DFT results

When In on Si's site at the Si core of the basal 30° Shockley partial in SiC [P63mc] (4H polytype, Burgers vector 1/3⟨1-100⟩, line along ⟨11-20⟩, glide plane (0001), core structure: glide set, with its core atoms paired along the line, one defect per 12.3 Å of line) is calculated with r²SCAN (remark: this method missed its lab check in Si), the dislocation binding energy for a Fermi level 0.44 eV above the valence band maximum, positive if attractive is 1.63 eV and the dislocation binding energy for a Fermi level 2.44 eV above the valence band maximum, positive if attractive is 0.76 eV.

We ran a collision-limit estimate on ωB97M-V//PBE0-D3(BJ) on the gas-phase reaction SbMe2(NHtBu) → SbMe2 + NHtBu (remark: not checked against measurements) and found that its upper bound on log10(k∞/s⁻¹) at 200 °C is -7.9, its upper bound on log10(k∞/s⁻¹) at 300 °C is -3.1 and its upper bound on log10(k∞/s⁻¹) at 400 °C is 0.2.

We ran ωB97M-V//ωB97X-D3(BJ) on gaseous Rh(hfac) (name: (hexafluoroacetylacetonato)rhodium) (remark: a ground state's spin is unsure; spin-contaminated) and found that its negative-ion energy change on relaxing from the neutral's geometry is -0.09 eV.

We ran PBEsol on the point defect Cl_As in GaAs (charge state +2) and found that its distance between Cl and its 4 nearest Ga neighbours is 2.71 angstrom and its Cl–Ga stretching force constant for the 4 nearest Ga neighbors is -0.4 eV/Å².

We ran HSE06-D3(BJ)//r2SCAN+rVV10 on the reaction Al* + TaF5(g) → [1 Ta in Al's place, with 2 F adsorbed]* + AlF3(g) at a top Al atom (originally bonded to 3 O) on bare alpha-Al2O3(0001) (in-plane supercell area: 1.37 nm2) (remark: not checked against measurements) and found that its energy of reaction for the conversion is -1.75 eV.

We ran r2SCAN+rVV10 on t-ZrO2 (space group P42/nmc) co-doped with 3.12% La and 3.12% Gd on cation sites plus 1.56% compensating V_O per O site (fully relaxed, single Zr30LaGdO63 SQS) and found that its average transverse effective charge Z*T of La is 4.24 e, its average transverse effective charge Z*T of Zr is 5.43 e, its average transverse effective charge Z*T of Gd is 4.08 e and its average transverse effective charge Z*T of O is -2.72 e.

When P on O's site in MgO [Fm-3m] (charge 0, spin 1/2, about D3d symmetry, nucleus: O with 6 Mg at 2.09 to 2.10 Å, 5.95 Å from the atom with the most spin, mean of 6 alike) is calculated with HSE06, the smallest-magnitude principal value of the ¹⁷O hyperfine tensor is -0.21 MHz, the ¹⁷O A-tensor eigenvalue of intermediate magnitude is -0.23 MHz, the principal component of A(¹⁷O) with the largest absolute value is -1.17 MHz and the core-polarization contribution to the ¹⁷O isotropic hyperfine coupling constant is 0.21 MHz.

When Ta-site B in amorphous Ta50Si20N30 (averaged over sites) is calculated with r²SCAN (remark: not checked against measurements; a learned potential made the glass; some hops differ from the host atom's; sites were chosen for an easy hop of the host's atom), the energy gained on bringing a Ta vacancy from far away to a neighbouring site is -0.08 eV and the ΔQ relative to Ta self-diffusion (ΔEm − Eb, vacancy mechanism, Eb > 0 for attraction) is -0.83 eV.

When the surface reaction MoO(acac)(ads) → Mo(acac)(ads) + O(ads) on Mo(110) (acac: acetylacetonate) is calculated with harmonic transition-state theory on r2SCAN+rVV10//rev-vdW-DF2 (remark: the same calculation in rev-vdW-DF2 missed its lab check on barriers; the barrier may be far too high, as the path may not begin at the reactant's lowest pose), the log10(k1/s⁻¹), forward step, T = 200 °C is 0.8, the log10(k1/s⁻¹), forward step, T = 300 °C is 2.9, the log10(k1/s⁻¹), forward step, T = 400 °C is 4.3 and the log10 of the reverse rate coefficient in s⁻¹ per surface site at 300 °C, for unit coverages of the reacting species is 5.3.

We ran r2SCAN+rVV10 on AlN (wurtzite), Sr content 25% and Zr content 25% of cation sites (fully relaxed, single Al24Sr12Zr12N48 SQS) and found that its average effective coordination number of N is 2.9 and its mean bond length around N is 1.966 angstrom.

We ran r2SCAN+rVV10 with HSE06 band edges on the point defect Ta_i in 2H-MoS2 (atoms exchanged with reservoirs of the pure elements) (remark: a lower state may be missing; not checked against measurements) and found that its ΔHf (EF = E_VBM + Eg/2) is 3.42 eV and its energetically most favorable charge state, Fermi level halfway between VBM and CBM is 2 e.

We ran PBEsol on Ge on Ir's site next to a vacancy of Ir in fcc Ir [Fm-3m] (in the lowest form on its migration path) (remark: this method missed its lab check) and found that its P_min, lowest principal value of the elastic dipole tensor Pij (P > 0 for expansion) is -12.1 eV, its P2, elastic dipole tensor eigenvalue with P1 ≤ P2 ≤ P3 (positive for expansion) is -10.8 eV and its highest principal component of the elastic dipole tensor, P_max (positive for expansion of the host) is -10.5 eV.

We ran one-shot HSE06 on r2SCAN+rVV10 orbitals and geometries on a free-standing (101) film of 8 cation layers cut from polar orthorhombic (Pca21) HfO2 (polar axis c, with 1 × (O replaced by NH) on each face per 36 Å² cell) (remark: not checked against measurements; includes the effect of the field from its faces' net charge; it may have no barrier to the lower form; only metastable) and found that its slab excess energy over the bulk crystal and isolated NH3 and H2O at 0 K, divided by the combined area of both faces is 2.317 J/m², its E − E_ref (ref.: bulk monoclinic P21/c with isolated NH3 and H2O at 0 K) is 729.9 meV per cation and its formation energy per NH replacing one O of the pristine slab, using NH3 and producing H2O (negative if favorable) is 0.878 eV.

We ran scalar-relativistic CCSD(T) on a neutral Sr atom interacting with a neutral Bi atom in vacuum (lowest electronic state found, head-on collision, vs. center-of-mass energy) (remark: not checked against measurements) and found that its minimum approach distance at an energy of 300 eV is 0.999 angstrom, its minimum approach distance at an energy of 1000 eV is 0.739 angstrom and its minimum approach distance at an energy of 3000 eV is 0.534 angstrom.

When an O atom (bonded to 3 In and 1 Ga; 3.13 Å from the defect) at an O vacancy (charge 0; the missing O was bonded to 2 In and 1 Ga; nearest metals Ga at 1.6 Å, In at 1.7 Å, In at 2.2 Å, Zn at 3.8 Å and In at 3.9 Å) in amorphous In-Ga-Zn oxide (In:Ga:Zn = 2:1:1) is calculated with r²SCAN (remark: such values missed their lab check; a learned potential made the glass), the ¹⁷O QCC (C_Q) is -2.20 MHz and the asymmetry parameter of the nuclear quadrupole interaction is 0.35.

When Ag single atom on pristine 1H-phase MoS2 monolayer, free-standing is calculated with r2SCAN+rVV10 (remark: this method missed its lab check), the E_ads at the most favorable site, referenced to the isolated atom, positive for binding is 0.87 eV, the energy at the top of the pass-through barrier, relative to the atom far from the sheet is 5.48 eV, the energy at the most stable site relative to bulk Ag is 2.30 eV and the saddle-point energy for Ag permeation through the sheet, relative to bulk Ag is 8.64 eV.

We ran r2SCAN+rVV10 on zinc blende GaN with Lu on 41.7% of the cation sites (stress-free, one quasi-random Ga28Lu20N48 cell) and found that its volume per cation is 26.63 Å^3.

We ran r²SCAN on wurtzite GaN with Lu on 8.33% of the cation sites (stress-free, one quasi-random Ga44Lu4N48 cell) (remark: not checked against measurements) and found that its piezoelectrically stiffened longitudinal sound velocity along the c axis is 7.30 km s⁻¹.

When aqueous-phase [NiCl2(H2O)4]+ (S = 1/2 state in an octahedral environment) is calculated with ωB97M-V/SMD//B3LYP-D4 with no outer waters (remark: spin-contaminated), the Ni IAO atomic charge is 1.35 e, the average IAO charge per Cl ligand is -0.37 e, the mean IAO partial charge on the H₂O ligands is 0.10 e, the IAO charge on the most positive H is 0.439 e and the spin population ρs(Ni) is 1.75.

When the aqueous conversion of [Ge(H2O)4]²⁺ (distorted seesaw, singlet) to [Ge(H2O)5]²⁺ (square pyramidal, singlet) (mass-balanced with liquid-phase water) is calculated with ωB97M-V/SMD//B3LYP-D4 with no outer waters (remark: not checked against measurements), the standard-state Gibbs free energy change (25 °C) is 10.6 kJ mol⁻¹.

We ran PBEsol on the tetragonal P42/nmc phase of HfO2 in which strontium replaces 6.25% of the cations, filling consecutive cation planes normal to the polar phase's b axis one at a time, and 3.12% of the oxygen atoms are removed for charge balance (σ = 0, Hf30Sr2O62 supercell) (remark: not checked against measurements; the tetragonal cell is distorted, and is tetragonal only on average) and found that its average high-frequency dielectric constant ε∞ is 5.05.

We ran LDA on r2SCAN+rVV10 geometries on a free-standing Hf0.5Zr0.5O2 slab (parent phase: monoclinic P21/c, orientation: (111), cation layers: 2) (Hf/Zr in alternate layers, double-sided adsorption, 4 H2O per side, cell area 49 Å²) (remark: not checked against measurements; sensitive to the arrangement of H) and found that its abs(E_vac(top face) − E_vac(bottom face)) is 0.16 eV.

We ran PBEsol on r2SCAN geometries on Mo interstitial in a-Ga2O3 (total charge +5, EF halfway between the band edges, sample mean over cells with the metal at each cell's lowest-energy site) (remark: not checked against measurements; a learned potential made the glass) and found that its solution energy with respect to elemental bulk Mo is -1.61 eV and its solution energy referenced to the isolated Mo atom is -8.73 eV.

When one K atom on free-standing monolayer 1T-PtSe2 with one Se vacancy in the upper face is calculated with HSE06+rVV10 on r2SCAN+rVV10 geometries (remark: the same calculation in r2SCAN+rVV10 missed its lab check; may not be converged), the energy at the top of the pass-through barrier, relative to the atom far from the sheet is 1.53 eV and the energy at the top of the pass-through path measured from the adatom state on the pristine monolayer is 3.47 eV.

When a single Sn-for-Ru substitution in the uppermost atomic plane of Ru(0001) is calculated with r2SCAN+rVV10 on rescaled rev-vdW-DF2 geometries (remark: the same calculation in rev-vdW-DF2 missed its lab check on pure metals), the substitutional energy of Sn at the Ru site (reference states: crystalline α-Sn and Ru) is -1.92 eV and the segregation energy ΔE_seg referenced to a like site 4.2 Å beneath the surface (negative values favour this site) is -2.65 eV.

When the reaction Ti(N(CH3)2)4* → Ti(N(CH3)2)3* + N(CH3)2* on Si-terminated C54-TiSi2(111) precovered with 17.6 Ti per nm² (periodic surface cell of 1.82 square nanometres) is calculated with harmonic transition-state theory on optB88-vdW//rev-vdW-DF2 (remark: the same calculation in rev-vdW-DF2 missed its lab check on clean surfaces' barriers; the program warned about an electronic state; the barrier may be too high, as the path starts above the reactants' lowest state; may be too fast, as any rise to the separated fragments isn't counted), the log10(k1/s⁻¹), forward step, T = 200 °C is 8.1, the log10(k1/s⁻¹), forward step, T = 300 °C is 8.7 and the log10(k1/s⁻¹), forward step, T = 400 °C is 9.1.

We ran r2SCAN+rVV10 on a short-circuited metal-ferroelectric-metal capacitor of P4mm BaTiO3(001) with SrO-terminated SrRuO3(001) as the metal (TiO2-terminated film of 13 cation planes, cubic perovskite SrRuO3 electrodes coherently strained to the film, sharp interfaces, monodomain) (remark: not checked against measurements) and found that its film-center-to-bulk ratio of out-of-plane polarization is 48 %.

We ran HSE06-D3(BJ)//r2SCAN+rVV10 on the etch step (*O)2SiF2 + HF(g) + iPrOH(g) → (*O)SiF3 + *OH + CH3(CH(CH3)(OH))(g) (HF breaking the Si-O back bond, with iPrOH as the proton's relay; once the site has reacted with 1 HF) on amorphous SiO2 with 4.1 OH per nm² (at the Si that starts bonded to F at 1.57, F at 1.58, O at 1.60 and O at 1.61 Å, whose 1.61 Å bond breaks, 1.45 nm² cell) (remark: not checked against measurements; one patch of a glass that a learned potential made; one site of one small amorphous model; the surface is metastable, as it has a lower form) and found that its coadsorption energy E_coads of both reactant molecules (negative = bound) is -1.50 eV, its ΣE(isolated products) − ΣE(isolated reactants) is -0.55 eV, its relative energy of the adsorbed product state (separated reactants = 0) is -1.25 eV and its desorption energy of the gas-phase product is 0.70 eV.

We ran HSE06 on hydrogen interstitial defect in amorphous In-Ga-Zn oxide of metal composition In:Ga:Zn = 3:1:2 (168-atom cell, configuration 4) (remark: a learned potential made the glass; the activation energy is too high, to judge by measurements) and found that its long-range diffusion barrier relative to the most stable site, q = +1 is 1.23 eV.

When a free-standing 0.45 nm thick (100) film of RuAl [Pm-3m] (3 atomic layers, both faces Al-terminated) is calculated with r²SCAN (remark: magnetic here, unlike the bulk, perhaps spuriously), the density of states at the Fermi level is 0.438 states/(eV atom).

When V_O in amorphous In-Ga-O (In:Ga = 3:1 at. ratio) (180-atom cell, configuration 1) is calculated with HSE06 (relaxed in HSE06) (remark: a learned potential made the glass; not checked against measurements; the RPA puts such levels lower in energy; corrected for the glass's own relaxation), the EC − ε(+2/0) with each charge state at its lowest-energy site is -0.39 eV.

We ran ωB97M-V//ωB97X-D3(BJ) on the gas-phase ligand exchange AlCl3 + AlH3 → AlHCl2 + AlH2Cl (remark: not checked against measurements) and found that its ΔHr(T = 298 K) is -18.8 kJ mol⁻¹, its reaction Gibbs energy ΔrG at 100 °C and 1 bar is -26.7 kJ mol⁻¹, its reaction Gibbs energy ΔrG at 200 °C and 1 bar is -28.9 kJ mol⁻¹, its reaction Gibbs energy ΔrG at 300 °C and 1 bar is -31.1 kJ mol⁻¹ and its reaction Gibbs energy ΔrG at 400 °C and 1 bar is -33.4 kJ mol⁻¹.